First-principles data

Compound; Space group; Case; Method; Remark; Result
Ti grain-boundary diffusion in fcc Al along the Σ5 (210)[001] symmetric tilt boundary; -; -; RPBE; "the same calculation in r2SCAN missed its lab check; may depend on the cell's width"; "Ti_Al–V_Al pair migration barrier along [001] 0.95 eV; Ti_Al–V_Al pair migration barrier along [1-20] 1.08 eV; migration energy of the Ti interstitial or interstitialcy along [001] 1.02 eV; migration energy of the Ti interstitial or interstitialcy along [1-20] 1.37 eV"
adsorbed In monomer on ML 1T-HfS2; -; -; r2SCAN+rVV10; "this method missed its lab check on barriers; may depend on the cell and k-mesh"; activation energy for adatom hopping along the easiest direction 0.107 eV
atomic Si on the N-terminated ε-TaN(10-11) surface; -; 1.2 Si atoms/nm², most stable site; rev-vdW-DF2; this method missed its lab check on pure metals; Si adsorption energy relative to bulk Si, negative when exothermic -0.37 eV
interstitial F in amorphous Ga-Zn oxide (Ga:Zn = 1:1); -; mean over sites; HISS + transition-state theory with r2SCAN prefactors; "a learned potential made the glass; not checked against measurements; a lower hop is often missed; one hop doesn't show how mobile it is"; "log10 of the F jump frequency per second via the lowest-barrier path, q = -1, at 100 °C -2.3; log10 of the F jump frequency per second via the lowest-barrier path, q = -1, at 250 °C 2.1; log10 of the F jump frequency per second via the lowest-barrier path, q = -1, at 400 °C 4.5"
rearranged amorphous Si3N4 with NH2 and NH groups; -; one impact of a neutral 25 eV He atom, incident along the normal, aimed at a point 0.1 Å from the highest Si atom, on a line that passes 0.60 Å from H 0.7 Å above the top and 0.66 Å from N at the top, slab at 0 K; r2SCAN molecular dynamics; "one trajectory, not a mean; a learned potential made the glass"; "kinetic energy of the retained atoms at the end of the 257 fs run 3.84 eV; ΔPE at the last time step (257 fs) 4.39 eV; energy extracted by the damping forces emulating the rest of the solid over the whole 257 fs run 1.97 eV"
bare tantalum (110) substrate; -; "band of the bend of CH bonded to two C and Ru (mixed with the C-C stretch of CH bonded to two C and Ru; the highest in wavenumber of 6 such; 2 modes per cell) at the reacting site after the step RuCp2 → Ru(C5H5)* + C5H5*, 1.2 nm² cell"; DFT-PBEsol; "not checked against measurements; the product may have lower forms"; IR intensity per cell with the field normal to the surface 0.1 km/mol
ScAl7N8; Cm; B on N's site, an ordered alloy, on the 2a site with 4 Al neighbours at a mean 1.94 Å; r2SCAN with HSE06 band edges; a further charge may be stable; maximum stable charge state 6 e
amorphous InZnO_x (In/Zn = 1/5); -; Zn atom (bonded to 4 O at 1.93 to 2.06 Å) (the higher in coupling of 2 such), defect-free, quenched sample 4; r2SCAN with semicore states; "such values missed their lab check; a learned potential made the glass"; QCC C_Q for Zn-67 18.0 MHz
gaseous AlMe2(SiMe3); -; name: dimethyl(trimethylsilyl)aluminium; G0W0@ωB97X-D3(BJ)//ωB97X-D3(BJ); -; BE of occupied level 1 (levels counted from the highest, degeneracies grouped) 8.6 eV
clean (010) surface of β-Ga2O3; -; "Cl atom (bonded to Ga of the surface; accepting an H bond from O) of reacted HCl (split into Cl (on Ga) and H (on O)), coverage 0.73 per nm²"; r2SCAN+rVV10; "the surface is metastable, as it has a lower form; other products may be lower"; "Cl(adsorbate)-Ga(surface) bond distance 2.14 Å; H···A hydrogen-bond length (accepted from O) 2.19 Å; height along the surface normal, measured from the adsorbate-free slab's topmost heavy atom 1.5 Å"
amorphous SiO2 with 4.1 OH per nm²; -; band of the O-H stretch of OH bonded to Si (one mode per cell) at the reacting site before the step O-H* + O-Hf(OH)3* → (O)2Hf(OH)2* + H2O (earlier: HfCl4 binds at O-H and loses Cl as HCl, then H2O replaces the grafted group's Cl with OH, releasing HCl (three times)), 1.5 nm² cell; DFT-PBEsol; "not checked against measurements; one small patch, and a learned potential made the glass"; IR intensity per cell with the field normal to the surface 21 km/mol
zircon (ZrSiO4); -; nearest-neighbor P_Si–N_O pair, charge +1, spin 1/2, about Cs symmetry, nucleus: O with 1 P at 1.54 Å and 2 Zr at 2.24 to 2.37 Å, 2.65 Å from the atom with the most spin, mean of 2 alike; DFT-HSE06; -; "smallest-magnitude principal value of the ¹⁷O hyperfine tensor 2.23 MHz; oxygen-17 hyperfine interaction tensor eigenvalue with the middle absolute value 2.45 MHz; largest-magnitude principal value of the ¹⁷O hyperfine tensor -13.9 MHz; core contribution to the ¹⁷O Fermi contact term 4.13 MHz"